First-principles data

crystal & space group & case & functional & remark & ħω_p of the lowest plasmon (most conductive polarisation or polarisation average) [eV] \\
\hline
V2H (divanadium hydride) & P4_2/mnm & - & r2SCAN, for the best-conducting or the mean polarisation & above a zero of ε1 at 2.00 eV that is too damped to count & 7.81 \\
Hf4CN3 & P6_3mc & - & r2SCAN, for the best-conducting or the mean polarisation & above a zero of ε1 at 0.52 eV that is too damped to count & 19.02 \\
Ca4ZrN3 & P2_1/m & wavelength: 633, thickness: 10 & r2SCAN, for the best-conducting or the mean polarisation & - & 1.68 \\
TiRu3O8 & Immm & - & r2SCAN, for the best-conducting or the mean polarisation & above a zero of ε1 at 1.29 eV that is too damped to count & 10.54 \\
SrCaNb2O6 & Pmn2_1 & - & r2SCAN, for the best-conducting or the mean polarisation & - & 2.14 \\
La2BiHfO4 & P4/mmm & - & r2SCAN, for the best-conducting or the mean polarisation & - & 1.89 \\
Ta8CN7 & Fm-3m & - & r2SCAN, for the best-conducting or the mean polarisation & above a zero of ε1 at 4.39 eV that is too damped to count & 19.91 \\
HgSbP & P3m1 & - & r2SCAN, for the best-conducting or the mean polarisation & above a zero of ε1 at 1.60 eV that is too damped to count & 15.98 \\
Sc5CN4 & I4/m & wavelength: 633, thickness: 10 & r2SCAN, for the best-conducting or the mean polarisation & above a zero of ε1 at 1.20 eV that is too damped to count & 12.77 \\
Tb5P2S3 & Immm & - & r2SCAN, for the best-conducting or the mean polarisation & - & 1.98 \\
TaCoZn2 & Fm-3m & - & r2SCAN, for the best-conducting or the mean polarisation & above a zero of ε1 at 0.72 eV that is too damped to count & 16.78 \\
ZrTe2S & P2_1/m & - & r2SCAN+D4, for the best-conducting or the mean polarisation & - & 0.63 \\
Na2WMoO6 & Fm-3m & - & r2SCAN, for the best-conducting or the mean polarisation & - & 2.36 \\
MgSc3CrZr3N8 & R-3m & wavelength: 633, thickness: 10 & r2SCAN, for the best-conducting or the mean polarisation & - & 1.73 \\
CsBa5Ta4Nb2O18 & Pmmm & - & r2SCAN, for the best-conducting or the mean polarisation & - & 2.07 \\
Mg4Zr7N11 & C2/m & - & r2SCAN+rVV10, for the best-conducting or the mean polarisation & - & 1.96 \\
NbSiSe & P4/nmm & - & r2SCAN, for the best-conducting or the mean polarisation & above a zero of ε1 at 1.12 eV that is too damped to count & 19.93 \\
NaTlBi4 & Pmmm & - & r2SCAN, for the best-conducting or the mean polarisation & - & 11.88 \\
CsBa4SrTa3Nb3O18 & Pmm2 & - & r2SCAN, for the best-conducting or the mean polarisation & - & 2.07 \\
LiGe3As3 & R3m & - & r2SCAN+rVV10, for the best-conducting or the mean polarisation & above a zero of ε1 at 1.36 eV that is too damped to count & 17.32 \\
RhCuAl2 & Fm-3m & - & r2SCAN, for the best-conducting or the mean polarisation & above a zero of ε1 at 2.13 eV that is too damped to count & 19.47 \\
BaZr2N3 & P-3m1 & - & r2SCAN, for the best-conducting or the mean polarisation & above a zero of ε1 at 1.69 eV that is too damped to count & 12.45 \\
Sc5Zr2TiN8 & R-3m & - & r2SCAN, for the best-conducting or the mean polarisation & - & 1.97 \\
LaTiN2 & Pnma & wavelength: 5000, thickness: 10 & r2SCAN, for the best-conducting or the mean polarisation & above a zero of ε1 at 1.41 eV that is too damped to count & 12.68 \\